Simulation summary

- Sn2ZrS4Se2 [#12]: DFT (LDA) (remark: doubtful: the gap is so narrow that the bands may be crossed or inverted) computed band gap 0.1 eV
- WNi3 [#223]: EAM (force field) (remark: without LO-TO splitting) highest zone-center phonon 359 cm⁻¹
- 1T-HfS2 [#164], uniaxial [0001] strain of +1%: vdW-DF-C09 hole mass (harmonic mean over directions) 0.667 m_e, energy relative to the unstrained cell 0.318 meV/atom, uniaxial stress, positive in tension 0.435 GPa
- LiMgCoPb [#216], in the LiMgPtPb lattice: MACE-MPA-0 (machine-learned potential) shear modulus (Hill average) 21.55 GPa, Young's modulus (Hill average) 53.50 GPa, elastic constant C11 55.40 GPa, elastic constant C12 24.04 GPa, elastic constant C44 26.66 GPa, Poisson's ratio (Hill average) 0.241
- HfCrN [P4/nmm]: PET-OMat-S (machine-learned potential) elastic constant C44 97.32 GPa, Poisson's ratio (Hill average) 0.266, longitudinal speed of sound in a polycrystal 5.965 km/s, transverse speed of sound in a polycrystal 3.367 km/s, elastic Debye temperature 487.2 K
- WAl8 [#139]: DFT-PBEsol density 4.694 g/cm³, mean distance to the nearest neighbour 2.728 Å, lattice constant a 8.710 Å, lattice constant c 3.727 Å, mean distance from the W site to its 12 nearest neighbours 2.759 Å
- KInC2O6 [R-3]: WC (remark: doubtful) hole mass (harmonic mean over directions) 3.511 m_e
- In5GaP3Sb3 [P3m1]: MACE-MPA-0 (machine-learned potential) lowest optical phonon at the zone centre (negative if imaginary) 22.74 cm⁻¹
- TiW3Co8 [#156]: DFT-r2SCAN magnetic moment 1.1 μB per atom
- Nb5Pb [Cmmm], -0.5% biaxial strain in the (010) plane: DFT-PBEsol volume 18 Å³ per atom
- SrCa2MoN4 [Pmn21]: PET-MAD-S 1.6 (machine-learned potential) formation energy -1.2 eV per atom
- Mn6ZnSn [#6]: DFT-PBEsol formation energy 0.1 eV per atom